Computed values

1. clean monoclinic HfO2(-111) surface, Cl atom (in Cl2Si; bonded to Si, and to Hf of the surface) of the adsorbed product of the step SiCl3* → SiCl2* + Cl* (earlier: Si2Cl6 dissociates at its bond to SiCl3; SiCl3 = trichlorosilyl), areal coverage of 0.76 per square nanometer: HSE06 ΔSCF on r²SCAN+rVV10 geometries (remark: not checked against measurements; the product may have lower forms) core-level Cl 2p3/2 binding-energy shift (relative to Cl bonded to Si in gaseous Si2Cl6) -0.99 eV
2. bare Si(100), with buckled dimers (p(2×2)), Cl atom (bonded to Si of the surface; one of 2 alike) of reacted WCl5 (split into Cl3W (on Si) and 2 × Cl (on Si)), coverage 0.85 per nm²: HSE06 ΔSCF on r²SCAN+rVV10 geometries (remark: not checked against measurements; other products may be lower) core-level Cl 2p3/2 binding-energy shift (relative to Cl bonded to H in gaseous HCl) -3.39 eV
3. hydroxylated α-cristobalite SiO2(101) (single silanols, 4.9 OH/nm²), Cl atom (bonded to W; one of 2 alike) of intact adsorbed WO2Cl2, areal coverage of 0.61 per square nanometer: r²SCAN ΔSCF on r²SCAN+rVV10 geometries (remark: not checked against measurements) core-level Cl 2p3/2 binding-energy shift (relative to Cl bonded to W in gaseous WO2Cl2) -1.19 eV, initial-state part of the Cl 2p3/2 shift (relative to Cl bonded to W in gaseous WO2Cl2) -0.39 eV, final-state (screening) part of the Cl 2p3/2 shift (relative to Cl bonded to W in gaseous WO2Cl2) -0.80 eV
4. Ir(111)-(2×2) with 0.25 ML of O in fcc sites, Cl atom (bonded to Nb; Cl-Nb 2.28 Å; one of 2 alike) of intact adsorbed NbCl5, areal coverage of 0.98 per square nanometer: r²SCAN ΔSCF on r²SCAN+rVV10 geometries (remark: not checked against measurements; partly dissociated, with a bond stretched by over 18%; at best metastable, as a reacted form is lower; a bond of the surface opens) core-level Cl 2p3/2 binding-energy shift (relative to Cl bonded to Nb in gaseous NbCl5, a mean over 5 such atoms, after adding the adsorbate-free surface's work function) -2.19 eV, initial-state part of the Cl 2p3/2 shift (relative to Cl bonded to Nb in gaseous NbCl5, a mean over 5 such atoms, after adding the adsorbate-free surface's work function) -0.60 eV, final-state (screening) part of the Cl 2p3/2 shift (relative to Cl bonded to Nb in gaseous NbCl5, a mean over 5 such atoms, after adding the adsorbate-free surface's work function) -1.59 eV
5. Al2O3(0001) (α phase, hydroxylated, terminal OH: 5.1 nm⁻², bridging OH: 5.1 nm⁻²), Cl atom (bonded to Al of the surface) of reacted SiMe3Cl (split into C3H9Si (on O) and Cl (on Al)), areal coverage of 0.73 per square nanometer: PBEsol ΔSCF on r²SCAN+rVV10 geometries (remark: not checked against measurements; other products may be lower) core-level Cl 2p3/2 binding-energy shift (relative to Cl bonded to Si in gaseous SiMe3Cl) -0.37 eV